Within LAK + Landauer transport, Zn solute at the Σ7(0001) twist GB in hcp Ru (substituting for Ru, 2.26 solute atoms per nm²) (remark: the same calculation in r2SCAN missed its lab check on pure metals' clean boundaries; the solute changed the boundary's structure; may not be converged) is found to have a specific resistance added to the clean boundary's of 0.229 fΩ m², a specific resistance of 0.862 fΩ m², a mean electron reflection probability of 59.4 % and a Landauer conductance per area of 0.6885 ×10¹⁵ S/m². Ru substituting for Ni at the (101) twin boundary in MnP-type NiSi (0.99 solute atoms per nm²) was studied in r²SCAN + Landauer transport (remark: this method missed its lab check on pure metals' clean boundaries; a lower structure may exist; the solute hardly binds there; the solute's site lies off the boundary plane; may not be converged), where its specific resistance added to the clean boundary's equals 0.39 fΩ m², its specific resistance equals 2.06 fΩ m², its mean electron reflection probability equals 56.3 % and its Landauer conductance per area equals 0.2728 ×10¹⁵ S/m². W on the Sc site at the Σ5 (310)[001] symmetric tilt grain boundary of L1_2 Al₃Sc (0.95 solute atoms per nm²) was studied in r²SCAN + Landauer transport (remark: this method missed its lab check on pure metals' clean boundaries; may not be converged), where its specific resistance added to the clean boundary's equals 0.090 fΩ m², its specific resistance equals 1.88 fΩ m², its mean electron reflection probability equals 52.1 % and its Landauer conductance per area equals 0.2771 ×10¹⁵ S/m². Cl substituting for Cu at the Σ5 (310)[001] symmetric tilt grain boundary in θ-CuAl2 (1.1 solute atoms per nm²) was studied in LAK + Landauer transport (remark: the same calculation in r2SCAN missed its lab check on pure metals' clean boundaries; may include another fault beside the boundary; may not be converged), where its specific resistance added to the clean boundary's equals 0.252 fΩ m², its specific resistance equals 0.776 fΩ m², its mean electron reflection probability equals 41.4 % and its Landauer conductance per area equals 0.5331 ×10¹⁵ S/m². the Mg-decorated Σ3(110) twist GB in bcc-Mo (substituting for Mo, 2.37 solute atoms per nm²) was studied in PBEsol + Landauer transport (remark: the same calculation in r2SCAN missed its lab check on pure metals' clean boundaries; the solute hardly binds there; the solute's site lies off the boundary plane; may not be converged), where its specific resistance added to the clean boundary's equals 0.161 fΩ m², its specific resistance equals 0.902 fΩ m², its mean electron reflection probability equals 51.9 % and its Landauer conductance per area equals 0.5756 ×10¹⁵ S/m². the Ta-decorated Σ3(111)/[11̄0] coherent twin GB in fcc-Ir (substituting for Ir, 3.12 solute atoms per nm²) was studied in LAK + Landauer transport (remark: the same calculation in r2SCAN missed its lab check on pure metals' clean boundaries; may not be converged), where its specific resistance added to the clean boundary's equals 0.227 fΩ m², its specific resistance equals 0.327 fΩ m², its mean electron reflection probability equals 37.7 % and its Landauer conductance per area equals 1.155 ×10¹⁵ S/m². Within LAK + Landauer transport, Cu substituting for Al at the Σ5 (210)[001] symmetric tilt grain boundary in CsCl-type RuAl (0.84 solute atoms per nm²) (remark: the same calculation in r2SCAN missed its lab check on pure metals' clean boundaries; may not be converged) is found to have a specific resistance added to the clean boundary's of -0.060 fΩ m², a specific resistance of 1.89 fΩ m², a mean electron reflection probability of 71.5 % and a Landauer conductance per area of 0.3785 ×10¹⁵ S/m². Within PBEsol + Landauer transport, silver on the Al sublattice at the Σ3 (111)[11̄0] symmetric tilt grain boundary in NiAl with the CsCl structure (3.52 solute atoms per nm²) (remark: the same calculation in r2SCAN missed its lab check on pure metals' clean boundaries; may not be converged) is found to have a specific resistance added to the clean boundary's of 0.126 fΩ m², a specific resistance of 0.805 fΩ m², a mean electron reflection probability of 46.6 % and a Landauer conductance per area of 0.5787 ×10¹⁵ S/m². Within PBEsol + Landauer transport, N at the Σ = 9 (114)[11̄0] symmetric tilt grain boundary in bcc W (interstitial, 1.17 solute atoms per nm²) (remark: the same calculation in r2SCAN missed its lab check on pure metals' clean boundaries; may not be converged) is found to have a specific resistance added to the clean boundary's of 0.030 fΩ m², a specific resistance of 1.26 fΩ m², a mean electron reflection probability of 54.5 % and a Landauer conductance per area of 0.4337 ×10¹⁵ S/m². substitutional Ag on Ti sites at the (113) twin boundary in C54 TiSi₂ (2.79 solute atoms per nm², with a the shortest axis and c the longest) was studied in r²SCAN + Landauer transport (remark: this method missed its lab check on pure metals' clean boundaries; may not be converged), where its specific resistance added to the clean boundary's equals 0.29 fΩ m², its specific resistance equals 1.96 fΩ m², its mean electron reflection probability equals 54.1 % and its Landauer conductance per area equals 0.2755 ×10¹⁵ S/m². Co solute at the fcc Rh Σ3 (112)[11̄0] STGB (substituting for Rh, 1.41 solute atoms per nm²) was studied in LDA + Landauer transport (remark: the same calculation in r2SCAN missed its lab check on pure metals' clean boundaries; what a magnetic solute adds depends strongly on the functional; may not be converged), where its specific resistance added to the clean boundary's equals 0.014 fΩ m², its specific resistance equals 0.398 fΩ m², its mean electron reflection probability equals 47.8 % and its Landauer conductance per area equals 1.201 ×10¹⁵ S/m². Within r²SCAN + Landauer transport, Al_Co substitutional defect at the Σ9 (221)/[11̄0] symmetric tilt GB in fluorite CoSi₂ (0.79 solute atoms per nm²) (remark: this method missed its lab check on pure metals' clean boundaries; may not be converged) is found to have a specific resistance added to the clean boundary's of -0.18 fΩ m², a specific resistance of 1.80 fΩ m², a mean electron reflection probability of 59.4 % and a Landauer conductance per area of 0.3301 ×10¹⁵ S/m². Within LAK + Landauer transport, Zn at the Σ19 symmetric tilt GB in fcc Cu with boundary plane (331) and tilt axis [11̄0] (substituting for Cu, 0.9 solute atoms per nm²) (remark: the same calculation in r2SCAN missed its lab check on pure metals' clean boundaries; may not be converged) is found to have a specific resistance added to the clean boundary's of 0.001 fΩ m², a specific resistance of 0.265 fΩ m², a mean electron reflection probability of 23.4 % and a Landauer conductance per area of 0.8832 ×10¹⁵ S/m². Mg at the Σ11 (113)[1-10] symmetric tilt grain boundary in fcc Al (substituting for Al, 7.56 solute atoms per nm²) was studied in r²SCAN + Landauer transport (remark: this method missed its lab check on pure metals' clean boundaries; may not be converged), where its specific resistance added to the clean boundary's equals 0.134 fΩ m², its specific resistance equals 0.480 fΩ m², its mean electron reflection probability equals 40.8 % and its Landauer conductance per area equals 0.8503 ×10¹⁵ S/m².